Calculated properties

tetragonal SrNiC in P4₂/mmc by r2SCAN (remark: the magnetic order is undecided) => maximum atomic magnetic moment μ_max 0.41 μ_B, volume magnetization μ0M 0.00 T, abs((N_↑ − N_↓)/(N_↑ + N_↓)) at EF 0.00 %, FM stabilisation energy against the most favourable competing order -3 meV per magnetic atom
monoclinic Ga₂RuO₅ in C2/c by r2SCAN => maximum atomic magnetic moment μ_max 0.92 μ_B, volume magnetization μ0M 0.00 T, abs((N_↑ − N_↓)/(N_↑ + N_↓)) at EF 0.00 %
trigonal Cu₅FeAlRh₅O₁₃ in P3m1 by r2SCAN+U => maximum atomic magnetic moment μ_max 4.03 μ_B, FM stabilisation energy against the most favourable competing order -2 meV per magnetic atom
orthorhombic MnCrF₇ in Cccm by r2SCAN+U+rVV10 => maximum atomic magnetic moment μ_max 3.32 μ_B, volume magnetization μ0M 0.53 T, FM stabilisation energy against the most favourable competing order 2 meV per magnetic atom
tetragonal TiNb₂Al in P4₂/mmc by r2SCAN => maximum atomic magnetic moment μ_max 0.35 μ_B, volume magnetization μ0M 0.00 T, abs((N_↑ − N_↓)/(N_↑ + N_↓)) at EF 0.00 %, FM stabilisation energy against the most favourable competing order -4 meV per magnetic atom
tetragonal Zn₃Fe₂Al₄Te₁₂ in I4̄2m by HSE06+D3 => maximum atomic magnetic moment μ_max 3.63 μ_B, volume magnetization μ0M 0.00 T
triclinic CaMnO(SeO₃) in P1̄ by r2SCAN+U => maximum atomic magnetic moment μ_max 3.99 μ_B, volume magnetization μ0M 0.00 T, FM stabilisation energy against the most favourable competing order -71 meV per magnetic atom
tetragonal MnCu₂ in P4/nmm by r2SCAN => maximum atomic magnetic moment μ_max 3.70 μ_B, volume magnetization μ0M 0.00 T, abs((N_↑ − N_↓)/(N_↑ + N_↓)) at EF 0.00 %, FM stabilisation energy against the most favourable competing order -192 meV per magnetic atom
hexagonal Mn₂GaC in P6₃/mmc by r2SCAN => maximum atomic magnetic moment μ_max 2.40 μ_B, volume magnetization μ0M 0.00 T, abs((N_↑ − N_↓)/(N_↑ + N_↓)) at EF 0.00 %, FM stabilisation energy against the most favourable competing order -32 meV per magnetic atom
Mn4Ni2Pt2B in P4/mmm by r2SCAN => maximum atomic magnetic moment μ_max 3.86 μ_B, volume magnetization μ0M 1.70 T, abs((N_↑ − N_↓)/(N_↑ + N_↓)) at EF 12 %, FM stabilisation energy against the most favourable competing order 34 meV per magnetic atom
rhombohedral Lu₂Co₁₅Ru₂ in R3̄m by r2SCAN => maximum atomic magnetic moment μ_max 1.92 μ_B, volume magnetization μ0M 1.36 T, abs((N_↑ − N_↓)/(N_↑ + N_↓)) at EF 50 %, FM stabilisation energy against the most favourable competing order 173 meV per magnetic atom
tetragonal iron(III) oxide in P4₁22 by r2SCAN+U => maximum atomic magnetic moment μ_max 3.95 μ_B, volume magnetization μ0M 0.53 T, FM stabilisation energy against the most favourable competing order -271 meV per magnetic atom; vs lab value: Fe2O3 (hematite, R-3c): ordered moment = 4.9 μB (for Fe, bulk); Fe2O3 (γ (maghemite)): saturation magnetisation = 0.503 T (0 K)